crystal  system  method  remark  C–H bond length [Å]  d(C–C) [Å]  height along the surface normal, measured from the adsorbate-free slab's topmost heavy atom [Å]
α-cristobalite SiO2(101) with 4.9 Q³ silanols/nm²  C atom (in C7H19HfN2O; bonded to 3 H and C; one of 2 alike) of the adsorbed product of the step O-Hf(NEtMe)3* + MeOH → O-Hf(NEtMe)2(OMe)* + HNEtMe (earlier: Hf(NEtMe)4 binds at O-H and loses NEtMe as HNEtMe), coverage = 0.61/nm2  r2SCAN+rVV10  the product may have lower forms  1.09  1.53  1.7